{"compound": "Zn2CoMnO4", "space_group": "Pm", "method": "r²SCAN+U", "formation energy from the elements [eV/atom]": -1.6}
{"compound": "(11-20) Sr4Mg3Zn5P8 surface", "space_group": "P3m1, No. 156", "method": "r²SCAN", "surface energy σ [J/m^2]": 1.0}
{"compound": "Li4CrSi5N10", "space_group": "Cm, No. 8", "method": "GW (G0W0 from r²SCAN)", "computed E_g [eV]": 2.9}
{"compound": "Nd2NiMnO6", "space_group": "C2/m, No. 12", "method": "r²SCAN+U", "volume [Å^3/atom]": 11}
{"compound": "(0001) Ti2MoFe6 surface", "space_group": "R-3m, No. 166", "method": "r²SCAN", "surface energy σ [J/m^2]": 2.8}
{"compound": "Sr3Au2O4", "space_group": "P42/nmc", "method": "r²SCAN", "net magnetization [Bohr magnetons per atom]": 0.0}
{"compound": "(01-12) Mg2Sc3TiS8 surface", "space_group": "R-3m, No. 166", "method": "r²SCAN", "surface energy σ [J/m^2]": 0.7}
{"compound": "MgPd5P4", "space_group": "P4/mmm, No. 123", "method": "r²SCAN+rVV10", "calculated density [g/cm^3]": 7.27, "decomposition energy (negative if stable) [meV per atom]": 174, "crystal binding energy relative to isolated atoms [eV/atom]": 4.23, "density of states at the Fermi level [per eV per atom]": 0.15}